When Gd2Ta2O7Cl2 [No. 12] is calculated with DFT-r2SCAN, the electron effective mass for density of states calculations is 4.0 m0, the NC (300 K) is 2e+20 per cm³, the spacing of the two lowest conduction bands in the spin channel of the CBM is 0.22 eV, the effective mass of holes is 3.5 m0, the hole density-of-states effective mass is 5.4 m0 and the Nv at 300 K is 3.1e+20 per cm³.
We ran DFT-r2SCAN on Li4(OH)3Cl [P21/m] and found that its slope of Eg versus pressure is 129 meV/GPa, its calculated band gap volume deformation potential is -2.87 eV, its calculated change in the smallest direct energy gap per unit volumetric strain is -2.87 eV and its bulk modulus is 22.2 GPa.